| Compound | Space group | Theory | Result |
|---|---|---|---|
| hexagonal sodium platinum hydride (Na₂PtH₆) | P6₃mc | DFT-r2SCAN | calculated direct gap Eg^dir 4.50 eV |
| orthorhombic Pt-Cu compound Pt₃Cu | Cmmm | DFT-r2SCAN | crystallographic density Dx 18.62 g cm⁻³; energy relative to competing phases -19 meV atom⁻¹; atomization energy per atom 5.38 eV/atom; electronic DOS g(EF) 0.73 per eV per atom |
| BaAc2Pd2Pt | Cmcm | r²SCAN+rVV10 | formation energy -0.87 eV/atom |
| rhombohedral zinc aluminum rhodium oxide (ZnAl₂Rh₂O₇) | R3m | DFT-r2SCAN | shear elastic modulus 90 GPa; modulus of elasticity 240 GPa |
| monoclinic zinc scandium aluminum oxide (ZnSc₂Al₂O₇) | Pm | DFT-r2SCAN | crystallographic density Dx 4.19 g cm⁻³; atomization energy per atom 6.28 eV/atom |
| Sb in Ge(001) at +1% strain under Cl at Δμ = −0.04 eV | - | Our DFT code (r²SCAN) | surface energy per unit area 0.267 J/m2; averaged surface stress -0.0301 N/m; margin to a phase boundary 0.79 eV; segregation energy E_seg -1.12 eV |
| ZnTe incorporating 25% CdTe and 10^20.6 lithium atoms per cm³, grown at 1000 °C with anion share 1 under a hydrogen pressure of 10^0 bar and subsequently heat-treated at 600 °C | - | VASP (PBEsol) | decimal logarithm of the hole number density per cubic centimetre 20.20; acceptor level above the valence band maximum 0.0459 eV; common logarithm of the compensating charge per cubic centimetre 19.72; log10 of the solid solubility limit in atoms/cm³ 21.21; dopant chemical potential relative to saturation -0.113 eV |
| tetragonal Pd-In-Sn compound Pd₂In₃Sn | P4̄m2 | DFT-r2SCAN | net magnetic moment μ 0.00 μ_B/atom |